DFT results

Task: estimate the r2SCAN result for PrAlO3 [R-3c].
Answer: density 6.69 g/cm³ and energy above competing phases -98 meV/atom

Q: What does HSE06 give for Cs₃(CO₃)Cl [Pnma, no. 62]?
A: The calculated least direct gap is 4.42 eV and the calculated band gap with spin-orbit coupling is 4.42 eV.